RPBE gives diffusion of the interstitial O along the (101)[010] symmetric tilt grain boundary in θ-CuAl2 (remark: not checked against measurements; a lower structure of the clean boundary exists) an E_seg relative to the same defect in bulk CuAl2 (negative = bound) of -0.50 eV.